DFT results

| Formula | Case | Method | Remark | Result |
|---|---|---|---|---|
| amorphous HfO₂ with 6.7 OH/nm² | reaction Hf(NEtMe)4 → HfC12H32N4(H)* (in which the surface's O-H bond parts, with what it took from the surface in brackets; Hf(NEtMe)4 = tetrakis(ethylmethylamido)hafnium) at a full inhibitor layer of (dimethylamino)trimethylsilane (bound by SiMe3(NMe2) + H* → SiC3H9* + C2H7N; 2.5 per nm²), cell footprint 1.19 nm², gas pressure set to 10 Pa | transition-state theory on HSE06-D3(BJ)//r²SCAN+rVV10 | not checked against measurements; a product has no bond to the surface, and might desorb; an unconfirmed saddle; one patch of a glass that a learned potential made; with estimated vibrations | log10 of the backward rate constant (s⁻¹) at 250 °C 12.4 |
| clean Ru(0001) surface | reaction Ru(tmm)(CO)3 → Ru(tmm)(CO)2* + CO* (Ru(tmm)(CO)3 = tricarbonyl(trimethylenemethane)ruthenium) at a full inhibitor layer of butylsilane (bound by SiH3(nBu) → SiC4H10* + H2; 6.3 per nm²), less one molecule per cell,, cell footprint 1.57 nm², gas pressure set to 10 Pa | transition-state theory on r²SCAN+rVV10 | not checked against measurements; a higher saddle may lie on the way; a spectator ligand has slipped on or left its metal; from a constrained structure, not a true saddle; other bonds change too; the inhibitors move aside, over an unknown barrier; the reference layer relaxed to a lower form; with estimated vibrations | Arrhenius activation energy of the surface reaction starting from the adsorbed state at 250 °C 2.54 eV; log10 of the prefactor of the reaction from the adsorbed state in s⁻¹ at 250 °C 12.5; log k (base 10, k in s⁻¹) for the surface reaction from the adsorbed state at 250 °C -12.0; log10 of the backward rate constant (s⁻¹) at 250 °C 10.1; log₁₀ of the forward reaction rate per surface site (s⁻¹) at 250 °C, back reaction ignored -22.5 |
| clean TiN(100) | reaction HfCl4 → HfCl3* + Cl* at a full inhibitor layer of acetylacetone (enol) (bound by Hacac → C5H7O2* + ½ H2; 3.4 per nm²), cell footprint 1.78 nm², gas pressure set to 10 Pa | transition-state theory on optB88-vdW//r²SCAN+rVV10 | not checked against measurements; from a constrained structure, not a true saddle; the top may be a constrained point on the way into the layer; with estimated vibrations | Arrhenius activation energy of the surface reaction starting from the adsorbed state at 250 °C 0.89 eV; log k (base 10, k in s⁻¹) for the surface reaction from the adsorbed state at 250 °C 3.0; log10 of the backward rate constant (s⁻¹) at 250 °C 9.4; log₁₀ of the forward reaction rate per surface site (s⁻¹) at 250 °C, back reaction ignored -5.6 |
| α-cristobalite SiO₂(101) surface with 4.9 OCH₃ groups per nm² | reaction MoCl5 → MoCl4* + Cl* (opening one of the surface's Si-O bonds), 1.63 nm² surface unit cell | optB88-vdW//r²SCAN+rVV10 | r2SCAN+rVV10 missed its lab check on barriers; a lower path may exist | barrier height measured from the adsorbed state 2.93 eV; transition-state level, with the zero of energy at the separated reactants 2.04 eV |
| clean Cu(111) surface | reaction CoCp(CO)2 → Co(C5H5)(CO)* + CO* (CoCp(CO)2 = dicarbonyl(cyclopentadienyl)cobalt) at a full inhibitor layer of aniline (bound by aniline → C6H6N* + ½ H2; 5.4 per nm²), cell footprint 1.48 nm², gas pressure set to 10 Pa | transition-state theory on optB88-vdW//r²SCAN+rVV10 | not checked against measurements; a surface atom is drawn up, over an unknown barrier; from a constrained structure, not a true saddle; the final products' energy is unknown; with estimated vibrations | log10 of the site-normalized net reaction rate in s⁻¹ at 150 °C, with competing channels neglected -31.6; log10 of the site-normalized net reaction rate in s⁻¹ at 250 °C, with competing channels neglected -25.7; log10 of the site-normalized net reaction rate in s⁻¹ at 350 °C, with competing channels neglected -21.6 |
| clean W(110) surface | reaction Mo(cht)(CO)3 → C10H7MoO3* + H* (by C-H scission; Mo(cht)(CO)3 = tricarbonyl(cycloheptatriene)molybdenum) at a full inhibitor layer of pyridine (bound by pyridine → C5H4N* + ½ H2; 4.7 per nm²), 1.48 nm² surface unit cell | rev-vdW-DF2//r²SCAN+rVV10 | not checked against measurements; a product has no bond to the surface, and might desorb; the inhibitors move aside, over an unknown barrier; the reference layer relaxed to a lower form | final-state energy with products adsorbed, relative to reactants at infinite separation 0.13 eV |